According to rev-vdW-DF2//r2SCAN+rVV10, the reaction Ru(EtCp)2 → C14H17Ru* + H* (by C-H scission, on the surface's metal atoms; Ru(EtCp)2 = bis(ethylcyclopentadienyl)ruthenium) at a full inhibitor layer of aniline (bound by aniline → C6H6N* + ½ H2; 3.5 per nm²) on W(110)-(2×1)-O (0.5 ML, threefold hollow sites) (surface cell area 1.70 nm²) (remark: not checked against measurements; an unconfirmed saddle; the inhibitors move aside, over an unknown barrier) has an apparent activation energy relative to the separated reactants of 2.14 eV, an ETS − EIS, with the adsorbed state as initial state (IS) of 2.59 eV and a ΔETS = ETS(with inhibitor) − ETS(without inhibitor), best site on each surface of 2.39 eV.
At the rev-vdW-DF2//r2SCAN+rVV10 level, the reaction MoO2Cl2 → MoO2Cl* + Cl* at a full inhibitor layer of acetylacetone (enol) (bound by Hacac + OH* → C5H7O2* + H2O; 3.3 per nm²), less one molecule per cell, on amorphous HfO₂ surface bearing 6.7 OH groups per nm² (surface cell area 1.19 nm²) (remark: not checked against measurements; one patch of a glass that a learned potential made; the inhibitors move aside, over an unknown barrier; the top may be a constrained point on the way into the layer; the top of the way in, as none of the reaction's own was located) shows an apparent activation energy relative to the separated reactants of 0.00 eV and a ΔETS = ETS(with inhibitor) − ETS(without inhibitor), best site on each surface of 1.35 eV.
At the optB88-vdW//r2SCAN+rVV10 level, the reaction [C4H7O2]* + HfCp(NMe2)3 → NMe2* + [C4H7O2]Hf(C5H5)(NMe2)2* (HfCp(NMe2)3 = (cyclopentadienyl)tris(dimethylamido)hafnium) at a full inhibitor layer of butanoic acid (bound by nPrCOOH → C4H7O2* + ½ H2; 6.1 per nm²), less one molecule per cell, on bare Cu(111) surface (surface cell area 1.48 nm²) (remark: not checked against measurements; a structure isn't fully relaxed; a surface atom is drawn up, over an unknown barrier; from a constrained structure, not a true saddle) shows an apparent activation energy relative to the separated reactants of 2.83 eV and an ETS − EIS, with the adsorbed state as initial state (IS) of 3.67 eV.
At the optB88-vdW//r2SCAN+rVV10 level, the reaction [C8H17O3P]H* + MoCl5 → [C8H17O3P]MoCl4* + HCl at a full inhibitor layer of octylphosphonic acid (bound by OctPO3H2 → PC8H18O3* + ½ H2; 5.0 per nm²), less one molecule per cell, on bare TiN(100) surface (surface cell area 1.78 nm²) (remark: not checked against measurements; an unconfirmed saddle) shows an apparent activation energy relative to the separated reactants of 0.12 eV.